DFT results

formula, symmetry, case, method, remark, result
Zn₃Ba, P4/mmm, -, MS-PBEl, doubtful, mean magnitude of the group velocity on the Fermi surface 5.197 10⁵ m/s
SnSrH₆, Fm3̄m, -, SevenNet-0 (machine-learned potential), -, frequency of the lowest Γ-point optical mode (negative values denote imaginary frequencies) -300.0 1/cm
MoGeSi, Fdd2, -, HSE03, -, V/N 14.1 A^3/atom
Sc₂H₂IBr₃, P3m1, -, r2SCAN+D3(BJ), -, length of lattice vector a 3.643 angstrom; c lattice constant 14.18 angstrom; crystal density 4.673 g/cc; mean nearest-neighbor separation 2.457 angstrom
AlNi₂, I4/mmm, with the lattice vectors of Pt₂Al, PBEsol+DMFT, -, calculated band gap 0.00 eV
Al₇As₂Sb₅, R3m, -, BEEF-vdW, -, directionally averaged hole effective mass (harmonic mean) 0.228 m_0
PtRuTi, P6₃/mmc, -, r2SCAN, -, V/N 14.8 A^3/atom
InAl3N4, Pmm2, -, PBEsol, -, calculated band gap 1.94 eV
Cu₂Ti, Cmcm, -, r2SCAN, -, ΔHf -0.12 eV/atom
PdRaO₃, P6₃mc, -, PET-MAD-S 1.6 (machine-learned potential), -, "C44 16.51 GPa; ν_VRH 0.314; longitudinal wave velocity of the polycrystalline aggregate 3.755 km/s; speed of sound (shear waves, polycrystal) 1.957 km/s; Debye temperature from elastic constants 262.7 K"
Cu₃Pt, Pm3̄m, "+2.4% biaxial strain parallel to (001), zero out-of-plane strain", MS2, -, D(E) averaged from about 0.2 eV below to about 0.2 eV above EF 0.524 states/eV per atom; mean magnitude of the group velocity on the Fermi surface 5.268 10⁵ m/s
Zn₅MgTe₆, P3m1, -, PET-OMat-S (machine-learned potential), -, Voigt–Reuss–Hill shear modulus 18.53 GPa; E_Hill 48.21 GPa; C11 66.50 GPa; C12 31.11 GPa; C13 21.25 GPa; C33 82.82 GPa